According to SevenNet-0 (machine-learned potential), Pt2AuZn [Pmm2] has a bulk modulus B of 170 GPa.
At the PET-OMat-S (machine-learned potential) level, In3AlBi4 [P-4m2] shows a bulk modulus B of 32 GPa.
According to DFT (LDA), In4SbPBi2 [I-4] has a bulk modulus B of 48 GPa.
According to PBEsol+SOC, tetragonal PbCs$_{2}$H$_{4}$ [I4/mmm, #139] has a bulk modulus B of 18 GPa.
At the MACE-MPA-0 (machine-learned potential) level, TaV3Ge2C2 [P3m1] shows a bulk modulus B of 193 GPa.
At the PET-OMAD-S (machine-learned potential) level, tetragonal NbV$_{4}$C$_{4}$ [I4/m, #87] shows a bulk modulus B of 250 GPa.
At the DFT (PBEsol) level, CsLi2AsBr6 [R-3] shows a bulk modulus B of 13 GPa.
According to DFT (PBEsol), orthorhombic ordered NbW$_{0.5}$Mo$_{0.5}$ [Pmmm, #47] has a bulk modulus B of 243 GPa.
According to PET-MAD-S 1.6 (machine-learned potential), tetragonal ZrSc$_{2}$ZnN$_{4}$ [I$\bar{4}$, #82] has a bulk modulus B of 141 GPa.
At the MACE-MPA-0 (machine-learned potential) level, monoclinic SnZrCa$_{2}$N$_{4}$ [P2/m, #10] shows a bulk modulus B of 149 GPa.
At the DFT (PBEsol) level, Ca4Cu3AuGa2 [Cm] shows a bulk modulus B of 60 GPa.
At the rVV10 level, monoclinic Tl$_{3}$TeBr [C2/m, #12] shows a bulk modulus B of 22 GPa.
According to EAM (force field), hexagonal Ag$_{3}$Ti [P6$_{3}$/mmc, #194] has a bulk modulus B of 110 GPa.
At the PET-MAD-S 1.6 (machine-learned potential) level, rhombohedral ordered Mg$_{0.8}$Zn$_{0.2}$S$_{0.4}$Te$_{0.6}$ [R3m, #160] shows a bulk modulus B of 45 GPa.
At the PET-MAD-S 1.6 (machine-learned potential) level, orthorhombic Al$_{5}$N$_{2}$As$_{3}$ [Imm2, #44] shows a bulk modulus B of 105 GPa.
According to PET-MAD-S 1.6 (machine-learned potential), tetragonal Cs$_{2}$TeI$_{4}$ [I4/mmm, #139] has a bulk modulus B of 7 GPa.